layered MoLiO<sub>2</sub> (R-3m), (0001) face by DFT (PBEsol) → surface energy 0.5 J/m2
MnFeAl12 (Amm2) by r2SCAN meta-GGA → bulk modulus 104 GPa
Sr9Sn3N2 (P-3m1), neutral N vacancy by r2SCAN meta-GGA → change of the net moment by a vacancy 1.57 μB
magnetoplumbite-type Al<sub>12</sub>CaO<sub>19</sub>, (10-11) face by r2SCAN meta-GGA (remark: perhaps lowered by a distortion) → surface energy 2.4 J/m2
RhMoP (Pnma), (1 1 1) face by r2SCAN meta-GGA → surface energy 2.2 J/m2
perovskite ZrCaS<sub>3</sub> (Pnma) by r2SCAN meta-GGA → bulk modulus 75 GPa
gamma-Ta<sub>2</sub>Ba<sub>4</sub>O<sub>9</sub> (P6<sub>3</sub>/m) by r2SCAN meta-GGA → net moment 0.0 μB/atom
TaLiTeO<sub>6</sub> (R3) by r2SCAN meta-GGA → volume 11 Å³/atom
HgAu<sub>7</sub> (Fm-3m) by DFT (PBEsol) → energy of formation 0.0 eV/atom
TiNb3O6 (R-3) by HSE06 hybrid DFT → calculated least direct gap 1.60 eV, calculated band gap with spin-orbit coupling 1.39 eV, density 5.42 g/cm³, energy above competing phases -61 meV/atom
orthorhombic Cu<sub>8</sub>SiS<sub>6</sub> by DD-r²SCANH with spin-orbit coupling → excess of the least direct gap over the band gap by DD-r2SCANH 0.00 eV
BeCdS<sub>2</sub> (Pna2<sub>1</sub>) by the study of doping limits (r²SCAN+rVV10, against HSE06's band edges) → n-type doping limit below the conduction-band bottom 0.49 eV, p-type doping limit above the valence-band top -0.23 eV
CuBa<sub>4</sub> (Cmce) by r2SCAN meta-GGA → volume 55 Å³/atom
Au<sub>3</sub>K<sub>3</sub>Sb<sub>2</sub> (R-3m), (0001) face by r²SCAN+rVV10 → surface energy 0.3 J/m2
CuHg2AlTe4 (I-42m) by r²SCAN+rVV10 → density 6.79 g/cm³, energy above competing phases 7 meV/atom, cohesive energy 2.68 eV/atom
AuCuZr (I4mm), (1 1 0) face by r2SCAN meta-GGA → surface energy 1.3 J/m2
CoBe3 (I4/mmm) by r2SCAN meta-GGA → density 4.32 g/cm³, energy above competing phases 6 meV/atom, states at Fermi level 0.31 per eV per atom
BiNaTe<sub>2</sub> (R-3m), treated as non-magnetic by r2SCAN meta-GGA → energy of formation -0.7 eV/atom
TlMgAs (P4/nmm) by optB86b-vdW → net moment 0.0 μB/atom
Sc3Bi2Te (P-62m) by r²SCAN+rVV10 → energy of formation -1.0 eV/atom
ZnSr<sub>3</sub>ON<sub>2</sub> (P4/mmm) by r²SCAN+rVV10 → calculated least direct gap 1.36 eV
TiAg<sub>7</sub>K<sub>24</sub>F<sub>48</sub> (P-1) by r2SCAN meta-GGA → volume 17 Å³/atom
Mn<sub>5</sub>B<sub>6</sub> (Cmmm) by r²SCAN+rVV10 → largest atomic moment 2.42 μB, magnetisation 1.46 T, size of the spin polarisation at Fermi level 24 %, lead of parallel spins over the best other order 8 meV per magnetic atom
HfSi6Te8 (R-3) by r²SCAN+rVV10 → shear modulus 16 GPa, Young's modulus 38 GPa
SnCu<sub>2</sub>SeS<sub>2</sub> (Cmc2<sub>1</sub>) by HSE06 hybrid DFT → calculated band gap 0.8 eV
Nb5P4 (I4/m) by r2SCAN meta-GGA → net moment 0.0 μB/atom
K<sub>3</sub>As<sub>2</sub>Te<sub>4</sub> (P2<sub>1</sub>/c) by r2SCAN meta-GGA → bulk modulus 10 GPa
alpha-PtO<sub>2</sub> (P-3m1), C at the O position by the study of a defect (r²SCAN+rVV10, along one configuration coordinate) → width of the defect's emission band at half its height, at 300 K 0.37 eV, defect's Huang-Rhys factor 4.5
SnAu<sub>2</sub>CdTe<sub>2</sub>Se<sub>2</sub> (C2) by r²SCAN+rVV10 → net moment 0.0 μB/atom
VS<sub>2</sub>H (P2<sub>1</sub>/m), (0 0 1) face by r2SCAN meta-GGA → ionization energy 4.7 eV
AlPd<sub>6</sub> (R-3m), (11-20) face by r2SCAN meta-GGA → surface energy 1.5 J/m2
Ag<sub>3</sub>TeS (P-1) by r2SCAN meta-GGA → net moment 0.0 μB/atom